Simulation summary

When PbZnTe$_2$ in P3m1, trigonal (lattice parameters set to HgZnTe$_2$ values) is calculated with MS2, the density of states within about 0.2 eV of the Fermi level is 0.135 states/eV per atom.
When Ni3CuAl2 in P3m1 (-1.2% biaxial strain in the (11-20) plane) is calculated with MS-PBEl, the density of states within about 0.2 eV of the Fermi level is 0.671 states/eV per atom.